Computed values

Q: What does PET-OMat-S (machine-learned potential) give for the (110) surface of HfPd2Cu [P4/mmm] (4.7 Å film)?
A: The surface energy per unit area is 1.33 J/m².

Q: What does r²SCAN give for Ga2Ni9Zn [P4/mmm, tetragonal]?
A: The cell length a is 3.535 Å and the c-axis length is 10.63 Å.

Task: estimate the DFT-LDA result for a neutral Zr-on-Ti antisite in ZrTiPt2Si2 [P-4m2] (48-atom cell, from the pure elements) (remark: doubtful: it includes the strain energy of another functional's geometry).
Answer: E_form -0.43 eV

Task: estimate the B1WC result for As2Se6Sn3 [P-3, trigonal].
Answer: computed largest spacing between adjacent energy levels near the Fermi level 0.618 eV and computed electronic gap between occupied and empty levels 0.618 eV

Q: What does r²SCAN+rVV10 give for a (1 0 1)-oriented surface of Fe3LaTa2 [P4/mmm, tetragonal] (11.6 Å film)?
A: The computed E_gap is 0.00 eV.

Q: What does MS-B86bl give for Sc7SiZr [Fmm2, orthorhombic] (remark: doubtful: it includes the strain energy of another functional's geometry)?
A: The ΔE_mix vs. I4/mmm Sc8Si and I4/mmm Zr8Si is 1.918 meV atom⁻¹.

Q: What does SCAN+rVV10 give for CdK3P2Rb [R3m, rhombohedral]?
A: The me* is 0.29 mₑ.

Task: estimate the r²SCAN result for AsBi2In6Ti15 [Fmmm, orthorhombic].
Answer: mean atomic volume 18.3 Å³/atom

Q: What does MACE-MPA-0 (machine-learned potential) give for Au2La2Ni3Pd2 [Fmm2, orthorhombic]?
A: The ω_max(Γ) of the simulation cell is 181.7 cm-1.

Q: What does GGA-PBEsol give for the (010) surface of NiV2O6 [Amm2] (10.7 Å film)?
A: The electron affinity (EA) is 6.97 eV.

Task: estimate the r²SCAN result for a (11-20)-oriented surface of GdO2Rb [R-3m, rhombohedral] (7.0 Å film).
Answer: surface energy per unit area 0.96 J/m²

Q: What does WC give for Sr2CaIn2As4 [C2/m] (remark: doubtful: the gap is so narrow that the bands may be crossed or inverted)?
A: The computed Eg^dir is 0.286 eV.

Task: estimate the rVV10 result for a neutral S vacancy (V_S) (next to 2 Ti and 1 W) in MoS8Ti2W [Pmm2, orthorhombic] (24-atom cell, from the pure elements).
Answer: E_form 1.96 eV

Task: estimate the HSE03 result for an In dopant on a Pt site (In_Pt) in L10 CoPt (25% In).
Answer: average DOS within approximately ±0.4 eV of the Fermi level 0.362 states/eV per atom, degree of spin polarisation around EF -41.88 %, M_tot per cell 9.191 μ_B and largest local spin magnetic moment μ_spin 2.313 μ_B

Task: estimate the GGA-PBEsol result for a neutral Br vacancy (V_Br) in K2OsBr6 (dipotassium hexabromoosmate) [Fm-3m, cubic] (36-atom cell).
Answer: degree of spin polarisation around EF -55.71 %, M_tot per cell 7 μ_B and largest local spin magnetic moment μ_spin 1.269 μ_B

Task: estimate the HSE result for a (1 0 0)-oriented surface of AsRu5Ta2 [Pbam, orthorhombic] (10.8 Å film).
Answer: average DOS within approximately ±0.2 eV of the Fermi level 0.376 states/eV per atom